Computed values

| Formula | Case | Functional | Remark | Result |
|---|---|---|---|---|
| InGaZnO$_{4}$ quenched into the amorphous state at 270 K ps⁻¹ | Zn atom (bonded to 4 O; 3.54 Å from the defect) at interstitial H (charge -1; as H on metal; nearest metals Zn at 1.6 Å, In at 1.8 Å, Ga at 2.5 Å, Zn at 3.0 Å and In at 3.2 Å) | LAK on r2SCAN geometries | such values missed their lab check; a learned potential made the glass; usually not the lowest form at this charge | quadrupole coupling C_Q of ⁶⁷Zn 20.4 MHz |
| amorphous oxide with a metal composition of In:Ga:Zn = 1:2:1 | Zn atom (bonded to 4 O at 1.93 to 2.04 Å), sample 1, generated by quenching, no defect introduced | DFT (r2SCAN) | such values missed their lab check; a learned potential made the glass | quadrupole coupling C_Q of ⁶⁷Zn 33.7 MHz; field-gradient asymmetry η 0.25 |
| amorphous oxide with a metal composition of In:Ga:Zn = 4:2:3 | Zn atom (bonded to 4 O at 1.93 to 2.00 Å) (the lower in coupling of 2 such), sample 3, generated by quenching, no defect introduced | LAK on r2SCAN geometries | such values missed their lab check; a learned potential made the glass | quadrupole coupling C_Q of ⁶⁷Zn -11.3 MHz |
| amorphous oxide with a metal composition of In:Ga:Zn = 4:1:1 | Zn atom (bonded to 4 O; to 5 O without the defect; 2.59 Å from the defect) at an O vacancy (charge +2; the missing O was bonded to 3 In and 1 Zn; nearest metals In at 2.4 Å, In at 2.6 Å, Zn at 2.6 Å, In at 2.7 Å and In at 3.3 Å) | LAK on r2SCAN geometries | such values missed their lab check; a learned potential made the glass | quadrupole coupling C_Q of ⁶⁷Zn 39.2 MHz |
| amorphous oxide with a metal composition of In:Ga:Zn = 2:1:3 | Zn atom (bonded to 5 O; 2.73 Å from the defect) at interstitial H (charge -1; as H on metal; nearest metals In at 1.7 Å, Ga at 2.6 Å, Zn at 2.7 Å, Ga at 2.8 Å and Zn at 3.1 Å) | LAK on r2SCAN geometries | such values missed their lab check; a learned potential made the glass; usually not the lowest form at this charge; includes a lasting rearrangement of the glass | quadrupole coupling C_Q of ⁶⁷Zn 25.6 MHz |
| amorphous In-Zn mixed oxide with a molar In-to-Zn ratio of 1:1 | Zn atom (bonded to 4 O at 1.98 to 2.16 Å), sample 3, generated by quenching, no defect introduced | DFT (r2SCAN) | such values missed their lab check; a learned potential made the glass | quadrupole coupling C_Q of ⁶⁷Zn 13.3 MHz; field-gradient asymmetry η 0.36 |
| amorphous oxide with a metal composition of In:Ga:Zn = 1:1:2 | Zn atom (bonded to 4 O at 1.97 to 2.08 Å), sample 4, generated by quenching, no defect introduced | DFT (r2SCAN) | such values missed their lab check; a learned potential made the glass | quadrupole coupling C_Q of ⁶⁷Zn -18.3 MHz; field-gradient asymmetry η 0.66 |
| amorphous Ga-Zn mixed oxide with a molar Ga-to-Zn ratio of 1:2 | Zn atom (bonded to 4 O at 1.93 to 2.11 Å), sample 2, generated by quenching, no defect introduced | r2SCAN with semicore states | such values missed their lab check; a learned potential made the glass | quadrupole coupling C_Q of ⁶⁷Zn 22.1 MHz |
| amorphous oxide with a metal composition of In:Ga:Zn = 5:1:3 | Zn atom (bonded to 4 O at 1.97 to 2.02 Å), sample 3, generated by quenching, no defect introduced | HSE06 on r2SCAN geometries | such values missed their lab check; a learned potential made the glass; the sign means little, as η is near 1 | quadrupole coupling C_Q of ⁶⁷Zn -12.9 MHz |
| amorphous oxide with a metal composition of In:Ga:Zn = 1:3:6 | Zn atom (bonded to 4 O at 1.97 to 2.06 Å), sample 1, generated by quenching, no defect introduced | HSE06 on r2SCAN geometries | such values missed their lab check; a learned potential made the glass | quadrupole coupling C_Q of ⁶⁷Zn 22.7 MHz |
| amorphous In-Ga-Zn oxide (In:Ga:Zn = 5:1:6) | Zn atom (bonded to 5 O; to 4 O without the defect; 3.92 Å from the defect) at interstitial H (charge -1; as a hydroxyl; nearest metals Zn at 2.4 Å, Zn at 2.5 Å, In at 2.6 Å, In at 2.6 Å and In at 3.1 Å) | LAK on r2SCAN geometries | such values missed their lab check; a learned potential made the glass; it may ionize in a larger cell; metals trap two of the electrons, and in HSE06 such forms are almost never as stable as charge +1; includes a lasting rearrangement of the glass | quadrupole coupling C_Q of ⁶⁷Zn 18.7 MHz |
| amorphous oxide with a metal composition of In:Ga:Zn = 2:3:1 | Zn atom (bonded to 4 O at 1.92 to 2.22 Å), sample 2, generated by quenching, no defect introduced | r2SCAN with semicore states | such values missed their lab check; a learned potential made the glass | quadrupole coupling C_Q of ⁶⁷Zn 33.2 MHz |
| amorphous oxide with a metal composition of In:Ga:Zn = 2:1:2 | Zn atom (bonded to 4 O at 1.92 to 2.06 Å), sample 4, generated by quenching, no defect introduced | r2SCAN with semicore states | such values missed their lab check; a learned potential made the glass; the sign means little, as η is near 1 | quadrupole coupling C_Q of ⁶⁷Zn -12.2 MHz |
| amorphous oxide with a metal composition of In:Ga:Zn = 1:1:4 | Zn atom (bonded to 4 O at 1.94 to 2.06 Å), sample 3, generated by quenching, no defect introduced | DFT (r2SCAN) | such values missed their lab check; a learned potential made the glass | quadrupole coupling C_Q of ⁶⁷Zn 12.4 MHz; field-gradient asymmetry η 0.40 |
| amorphous oxide with a metal composition of In:Ga:Zn = 3:1:2 | Zn atom (bonded to 3 O; to 4 O without the defect; 2.43 Å from the defect) at an O vacancy holding one H (charge -1; as H on metal; the missing O was bonded to 1 In, 1 Ga and 2 Zn; nearest metals Zn at 1.9 Å, Ga at 1.9 Å, Zn at 2.4 Å, In at 3.2 Å and Ga at 3.4 Å) | LAK on r2SCAN geometries | such values missed their lab check; a learned potential made the glass; it may ionize in a larger cell; metals trap two of the electrons, and in HSE06 such forms are almost never as stable as charge +1 | quadrupole coupling C_Q of ⁶⁷Zn 50.9 MHz |
| amorphous Ga-Zn mixed oxide with a molar Ga-to-Zn ratio of 1:5 | Zn atom (bonded to 4 O at 1.91 to 2.05 Å) (the higher in coupling of 2 such), sample 2, generated by quenching, no defect introduced | r2SCAN with semicore states | such values missed their lab check; a learned potential made the glass | quadrupole coupling C_Q of ⁶⁷Zn 16.9 MHz |
| amorphous Ga-Zn mixed oxide with a molar Ga-to-Zn ratio of 1:1 | Zn atom (bonded to 4 O and 1 H; to 4 O without the defect; 1.86 Å from the defect) at interstitial H (charge -1; as H on metal; nearest metals Zn at 1.6 Å, Zn at 1.9 Å, Ga at 2.2 Å, Ga at 3.0 Å and Ga at 3.1 Å) | LAK on r2SCAN geometries | such values missed their lab check; a learned potential made the glass; usually not the lowest form at this charge | quadrupole coupling C_Q of ⁶⁷Zn 16.0 MHz |
| amorphous In-Zn mixed oxide with a molar In-to-Zn ratio of 1:3 | Zn atom (with a share of the trapped electrons; neighbours O at 1.97, 1.97 and 2.07 Å; nearest metal Zn at 2.52 Å; 2.16 Å from the defect) at interstitial H (charge -1; as a hydroxyl; nearest metals Zn at 2.2 Å, Zn at 2.4 Å, Zn at 2.4 Å, Zn at 2.4 Å and Zn at 2.4 Å) | DFT (r2SCAN) | such values missed their lab check; a learned potential made the glass; it may ionize in a larger cell; metals trap two of the electrons, and in HSE06 such forms are almost never as stable as charge +1 | quadrupole coupling C_Q of ⁶⁷Zn 27.5 MHz; field-gradient asymmetry η 0.16 |
| amorphous Ga-Zn oxide (Ga:Zn = 2:1) | Zn atom (bonded to 4 O at 1.89 to 2.06 Å), defect-free, quenched sample 2 | HSE06 on r2SCAN geometries | such values missed their lab check; a learned potential made the glass | quadrupole coupling C_Q of ⁶⁷Zn 24.0 MHz |
| amorphous In-Zn mixed oxide with a molar In-to-Zn ratio of 1:5 | Zn atom (bonded to 4 O; to 5 O without the defect; 2.54 Å from the defect) at an O vacancy (charge +2; the missing O was bonded to 4 Zn; nearest metals Zn at 1.9 Å, Zn at 2.0 Å, Zn at 2.1 Å, Zn at 2.5 Å and Zn at 2.9 Å) | HSE06 on r2SCAN geometries | such values missed their lab check; a learned potential made the glass | quadrupole coupling C_Q of ⁶⁷Zn -19.4 MHz |
| amorphous oxide with a metal composition of In:Ga:Zn = 2:1:1 | Zn atom (bonded to 4 O; 2.95 Å from the defect) at interstitial H (charge +1; as a hydroxyl; nearest metals Ga at 2.4 Å, In at 2.7 Å, In at 2.8 Å, Ga at 2.9 Å and Zn at 3.0 Å) | DFT (r2SCAN) | such values missed their lab check; a learned potential made the glass | quadrupole coupling C_Q of ⁶⁷Zn -25.0 MHz; field-gradient asymmetry η 0.67 |